a-In–Ga–Zn–O with cation ratio In:Ga:Zn = 3:1:1, In atom (with a share of the trapped electrons; neighbours O at 2.13, 2.19, 2.19 and 2.22 Å; nearest metal In at 3.01 Å; 1.68 Å from the defect) at an O vacancy (charge 0; the missing O was bonded to 3 In; nearest metals In at 1.7 Å, In at 1.9 Å, In at 2.0 Å, In at 3.6 Å and Zn at 3.7 Å) by r2SCAN meta-GGA (remark: not checked against measurements; a learned potential made the glass; with the core hole its sign may differ) → initial-state In 1s binding-energy shift (relative to its element's mean in the defect-free film) 0.53 eV, initial-state In 1s binding-energy shift (relative to the same atom without the defect) 0.54 eV
a-In–Ga–Zn–O with cation ratio In:Ga:Zn = 5:1:6, In atom (bonded to 4 O; to 5 O without the defect; 2.33 Å from the defect) at an O vacancy with one H 3.2 Å away (charge -1; as H on metal; the missing O was bonded to 1 In, 1 Ga and 1 Zn; the metals nearest to the vacant site are In at 1.7 Å, In at 2.0 Å, In at 2.3 Å, Zn at 2.3 Å and Zn at 3.7 Å) by r2SCAN meta-GGA (remark: not checked against measurements; a learned potential made the glass; the structure isn't a minimum in HSE06; metals trap two of the electrons, and in HSE06 such forms are almost never as stable as charge +1; without the cell's charged background, about 0.2 eV higher per unit of positive charge; with the core hole its sign may differ) → initial-state In 1s binding-energy shift (relative to its element's mean in the defect-free film) 0.38 eV, initial-state In 1s binding-energy shift (relative to the same atom without the defect) 0.03 eV
a-In–Ga–Zn–O with cation ratio In:Ga:Zn = 3:2:1, In atom (neighbours O at 2.08, 2.12, 2.13, 2.33 and 2.38 Å; H at 1.93 Å; nearest metal In at 3.12 Å; 1.93 Å from the defect) at an O vacancy holding one H (charge +1; as H on metal; the missing O was bonded to 3 In and 1 Ga; nearest metals In at 2.1 Å, In at 2.3 Å, In at 2.3 Å, Ga at 2.4 Å and Ga at 3.7 Å) by r2SCAN meta-GGA (remark: not checked against measurements; a learned potential made the glass; without the cell's charged background, about 0.2 eV higher per unit of positive charge; with the core hole its sign may differ) → initial-state In 1s binding-energy shift (relative to its element's mean in the defect-free film) 0.27 eV, initial-state In 1s binding-energy shift (relative to the same atom without the defect) 0.33 eV
glassy In₂O₃, In atom (with a share of the trapped electrons; neighbours O at 2.06, 2.13, 2.19 and 2.29 Å; nearest metal In at 2.93 Å; 2.93 Å from the defect) at interstitial H (charge -1; as a hydroxyl; nearest metals In at 2.4 Å, In at 2.6 Å, In at 2.6 Å, In at 2.9 Å and In at 2.9 Å) by r2SCAN meta-GGA (remark: not checked against measurements; a learned potential made the glass; it may ionize in a larger cell; metals trap two of the electrons, and in HSE06 such forms are almost never as stable as charge +1; includes a lasting rearrangement of the glass; without the cell's charged background, about 0.2 eV higher per unit of positive charge; with the core hole its sign may differ) → initial-state In 1s binding-energy shift (relative to its element's mean in the defect-free film) 0.25 eV, initial-state In 1s binding-energy shift (relative to the same atom without the defect) 0.35 eV
non-crystalline In-Zn oxide of metal composition In:Zn = 1:3, In atom (bonded to 5 O; 3.65 Å from the defect) at interstitial H (charge -1; as H on metal; nearest metals In at 1.8 Å, Zn at 2.5 Å, Zn at 2.6 Å, Zn at 2.7 Å and Zn at 3.2 Å) by r2SCAN meta-GGA (remark: not checked against measurements; a learned potential made the glass; usually not the lowest form at this charge; without the cell's charged background, about 0.2 eV higher per unit of positive charge; with the core hole its sign may differ) → initial-state In 1s binding-energy shift (relative to its element's mean in the defect-free film) 0.09 eV, initial-state In 1s binding-energy shift (relative to the same atom without the defect) 0.00 eV
a-In–Ga–Zn–O with cation ratio In:Ga:Zn = 2:1:3, In atom (bonded to 5 O; 3.34 Å from the defect) at interstitial H (charge +1; as a hydroxyl; nearest metals Zn at 2.4 Å, In at 2.5 Å, Zn at 2.7 Å, In at 2.7 Å and Ga at 3.0 Å) by r2SCAN meta-GGA (remark: not checked against measurements; a learned potential made the glass; includes a lasting rearrangement of the glass; without the cell's charged background, about 0.2 eV higher per unit of positive charge; with the core hole its sign may differ) → initial-state In 1s binding-energy shift (relative to its element's mean in the defect-free film) 0.28 eV, initial-state In 1s binding-energy shift (relative to the same atom without the defect) 0.04 eV
amorphous In-Ga-Zn oxide (In:Ga:Zn = 2:1:1), In atom (bonded to 6 O; 3.80 Å from the defect) at an O vacancy with one H 2.3 Å away (charge -1; as H on metal; the missing O was bonded to 1 In and 2 Ga; the metals nearest to the vacant site are Ga at 1.7 Å, In at 1.7 Å, Ga at 2.2 Å, Zn at 3.2 Å and In at 3.2 Å) by r2SCAN meta-GGA (remark: not checked against measurements; a learned potential made the glass; it may ionize in a larger cell; metals trap two of the electrons, and in HSE06 such forms are almost never as stable as charge +1; without the cell's charged background, about 0.2 eV higher per unit of positive charge; with the core hole its sign may differ) → initial-state In 1s binding-energy shift (relative to its element's mean in the defect-free film) -0.04 eV, initial-state In 1s binding-energy shift (relative to the same atom without the defect) 0.07 eV
amorphous In-Zn oxide (In:Zn = 2:1), In atom (bonded to 6 O; 3.84 Å from the defect) at an O vacancy holding two H (charge 0; as two H on metals; the missing O was bonded to 3 In and 1 Zn; nearest metals In at 2.0 Å, In at 2.1 Å, In at 2.4 Å, Zn at 2.7 Å and In at 3.3 Å) by r2SCAN meta-GGA (remark: not checked against measurements; a learned potential made the glass; with the core hole its sign may differ) → initial-state In 1s binding-energy shift (relative to its element's mean in the defect-free film) 0.45 eV, initial-state In 1s binding-energy shift (relative to the same atom without the defect) 0.22 eV
glassy InGaZnO₄, In atom (bonded to 5 O; 3.46 Å from the defect) at an O vacancy with one H 2.2 Å away (charge -1; as H on metal; the missing O was bonded to 1 In, 1 Ga and 1 Zn; the metals nearest to the vacant site are In at 1.6 Å, Ga at 1.7 Å, Zn at 2.5 Å, Zn at 2.7 Å and Ga at 3.7 Å) by r2SCAN meta-GGA (remark: not checked against measurements; a learned potential made the glass; metals trap two of the electrons, and in HSE06 such forms are almost never as stable as charge +1; without the cell's charged background, about 0.2 eV higher per unit of positive charge; with the core hole its sign may differ) → initial-state In 1s binding-energy shift (relative to its element's mean in the defect-free film) -0.07 eV, initial-state In 1s binding-energy shift (relative to the same atom without the defect) -0.03 eV
non-crystalline In-Ga oxide of metal composition In:Ga = 2:1, In atom (bonded to 5 O; 3.27 Å from the defect) at an O vacancy holding two H (charge 0; as two H on metals; the missing O was bonded to 1 In and 2 Ga; nearest metals Ga at 2.0 Å, Ga at 2.1 Å, In at 2.4 Å, In at 2.9 Å and Ga at 3.6 Å) by r2SCAN meta-GGA (remark: not checked against measurements; a learned potential made the glass; with the core hole its sign may differ) → initial-state In 1s binding-energy shift (relative to its element's mean in the defect-free film) 0.13 eV, initial-state In 1s binding-energy shift (relative to the same atom without the defect) -0.03 eV
a-In–Ga–Zn–O with cation ratio In:Ga:Zn = 10:1:1, In atom (bonded to 4 O; to 5 O without the defect; 2.46 Å from the defect) at an O vacancy (charge 0; the missing O was bonded to 2 In, 1 Ga and 1 Zn; nearest metals In at 1.4 Å, Ga at 1.7 Å, In at 2.5 Å, Zn at 2.6 Å and In at 3.5 Å) by r2SCAN meta-GGA (remark: not checked against measurements; a learned potential made the glass; with the core hole its sign may differ) → initial-state In 1s binding-energy shift (relative to its element's mean in the defect-free film) 0.06 eV, initial-state In 1s binding-energy shift (relative to the same atom without the defect) 0.27 eV
non-crystalline In-Zn oxide of metal composition In:Zn = 1:2, In atom (bonded to 6 O; 3.78 Å from the defect) at an O vacancy holding one H (charge -1; as H on metal; the missing O was bonded to 2 In and 2 Zn; nearest metals Zn at 1.9 Å, In at 2.1 Å, Zn at 2.4 Å, In at 2.5 Å and Zn at 2.9 Å) by r2SCAN meta-GGA (remark: not checked against measurements; a learned potential made the glass; it may ionize in a larger cell; metals trap two of the electrons, and in HSE06 such forms are almost never as stable as charge +1; includes a lasting rearrangement of the glass; without the cell's charged background, about 0.2 eV higher per unit of positive charge; with the core hole its sign may differ) → initial-state In 1s binding-energy shift (relative to its element's mean in the defect-free film) -0.09 eV, initial-state In 1s binding-energy shift (relative to the same atom without the defect) 0.04 eV